Ag₃As₄Sr₄ [P6₃/mmc, no. 194] was studied in r²SCAN, where its bulk modulus B_0 equals 50 GPa.
NbNi6Si [Pm-3m] was studied in GGA-PBEsol, where its bulk modulus B_0 equals 234 GPa.
Within GGA-PBEsol, LaNiRu [Imma] is found to have a bulk modulus B_0 of 138 GPa.
Within r²SCAN, N₃Ti₂Zr₂ [C2/m, no. 12] is found to have a bulk modulus B_0 of 219 GPa.
Within r2SCAN+rVV10, AgHgTi₆ [Pm3̄, no. 200] is found to have a bulk modulus B_0 of 127 GPa.
AgBa₂CsF₂Hg₂Se₂Te₂ [Cm, no. 8] was studied in r2SCAN+rVV10, where its bulk modulus B_0 equals 30 GPa.
Within r²SCAN, NbRuTa₂ [Fm3̄m, no. 225] is found to have a bulk modulus B_0 of 234 GPa.
HfMgO₃ [R3c, no. 161] was studied in r²SCAN, where its bulk modulus B_0 equals 172 GPa.
Within r²SCAN, BaLiSb [P6₃/mmc, no. 194] is found to have a bulk modulus B_0 of 32 GPa.
MgPd₂Sn [I4/mmm, no. 139] was studied in r²SCAN, where its bulk modulus B_0 equals 125 GPa.
Within r²SCAN, As₄₈La₄Rh₃Ru₁₂Sb [R3̄, no. 148] is found to have a bulk modulus B_0 of 128 GPa.
SbTa₂ [P4/nmm, no. 129] was studied in r2SCAN+D4, where its bulk modulus B_0 equals 65 GPa.
Ba₃Ir₆O₁₉Rb [R3, no. 146] was studied in r²SCAN, where its bulk modulus B_0 equals 118 GPa.
La₆Pd₃Sn₂Zn [Amm2, no. 38] was studied in r²SCAN, where its bulk modulus B_0 equals 56 GPa.
Within r²SCAN, Ca₂OSe [Pmmm, no. 47] is found to have a bulk modulus B_0 of 69 GPa.
ZrO(OH)2 [P21/c] was studied in r²SCAN, where its bulk modulus B_0 equals 84 GPa.